Computed values

At the GGA-PBEsol level, O3-RhNaO2 (R-3m) shows a bulk modulus K of 130 GPa.

According to PET-OMAD-S (machine-learned potential), Zn2SrN2 (P-3m1) has a bulk modulus K of 120 GPa.

According to PET-OMAD-S (machine-learned potential), HfSiC2 (P-4m2) has a bulk modulus K of 175 GPa.

According to PET-OMAD-S (machine-learned potential), InSb (at 2 GPa) has a bulk modulus K of 47 GPa. When InSb (F-43m) at ambient pressure is measured, the bulk modulus is 46.6 GPa (293 K).

According to r²SCAN, TiWC2 (Pmm2) has a bulk modulus K of 284 GPa.

At the PET-MAD-S 1.6 (machine-learned potential) level, RuIrAgCu (P3m1) shows a bulk modulus K of 184 GPa.

According to GGA-PBEsol, SnZrS4 (I-4) has a bulk modulus K of 11 GPa.

At the LDA level, AuAgLi2 (Fm-3m) shows a bulk modulus K of 70 GPa.

According to GGA-PBEsol, antifluorite Na2S has a bulk modulus K of 30 GPa. As measured, it has a bulk modulus of 49.4 GPa (antifluorite).

At the GGA-PBEsol level, GeSi3 (Fmm2) (+1% uniaxial strain along [100]) shows a bulk modulus K of 77 GPa.

According to GGA-PBE, Ag2BrCl (P4/mmm) has a bulk modulus K of 41 GPa.

At the GGA-PBEsol level, AlCu2Ni (F-43m) shows a bulk modulus K of 169 GPa.